Calculated properties

Co(tmeda)Cl2 plus Zn(C2H5)2 thermal ALD route to Co on Co(0001), precursor dosed first, doses: 10 Pa for 2 s then 100 Pa for 10 s, with 5 s purges, tmeda: tetramethylethylenediamine by a mean-field microkinetic model on r2SCAN+rVV10//rev-vdW-DF2 (worse than guessing on published processes) (remark: this model missed its lab check; the model has no sink for the precursor's carbon, so any that stays limits growth; saturation is unsure, as dense layers rebuild the surface; the cycles deposit an excess of the co-reactant's metal, with solid C favoured; the co-reactant alone keeps depositing its own metal; the outcome rests on a by-product's vapour pressure, which is very unsure) → net Co growth per cycle (200 °C) 0.00 atoms/nm²
thermal ALD of CoSi on Co/Si-terminated CoSi(100) from Co(iPr-amd)2, then SiH2I2, doses: 10 Pa for 2 s then 100 Pa for 10 s, with 5 s purges, iPr-amd: N,N'-diisopropylacetamidinate by a mean-field microkinetic model on RPBE//rev-vdW-DF2 (worse than guessing on published processes) (remark: this model missed its lab check; growth from the precursor alone may be false; the precursor already loosens a ligand as it lands; the model has no sink for the precursor's carbon, so any that stays limits growth; some by-products' volatility is assumed; the precursor may be bound too weakly, as this method favours another spin; no growth of CoSi; that may be false, as this functional puts deposition too far uphill) → net Co growth per cycle (400 °C) 0.00 atoms/nm², net Si growth per cycle (400 °C) 0.00 atoms/nm²
CoSi2 deposition on silicon-terminated CoSi2(111) by thermal ALD with alternating exposures to Co(C5H7O2)2 (first) and Si2H6, doses: 10 Pa for 2 s then 100 Pa for 10 s, with 5 s purges, acac: acetylacetonate by a mean-field microkinetic model on rev-vdW-DF2 (worse than guessing on published processes) (remark: this model missed its lab check; growth from the precursor alone may be false; the model has no sink for the precursor's carbon, so any that stays limits growth; saturation is unsure, as dense layers rebuild the surface; no growth of CoSi2, with solid SiO2 favoured; that may be false, as this functional puts deposition too far uphill) → net Co growth per cycle (400 °C) 0.013 atoms/nm², net Si growth per cycle (400 °C) 0.026 atoms/nm²